Computed values

Q: What does DFT-PBEsol give for a thin (0001)-oriented layer of Pt₂Cu (ca. 13 Å thick)?
A: The vacuum work function is 5.8 eV.

Task: estimate the DFT-r2SCAN result for a neutral Sc vacancy (next to 1 B and 5 Cl) in Sc4BBrCl4 in C2/m (30-atom cell).
Answer: density of states within about 0.4 eV of the Fermi energy 0.294 states/eV per atom

Task: estimate the N12 result for the (110) facet of Na₄InBr₅ in I4/m (13.5 Å thick layer).
Answer: calculated bandgap 2.8 eV

Q: What does DFT-r2SCAN give for Ti2CuAl3 in P63/mmc (remark: doubtful)?
A: The polycrystalline shear modulus in the Voigt-Reuss-Hill approximation is 94.58 GPa, the Hill-averaged Young's modulus is 227.3 GPa, the C11 is 255.1 GPa, the C12 is 57.84 GPa, the C13 is 62.74 GPa and the C33 is 266.2 GPa.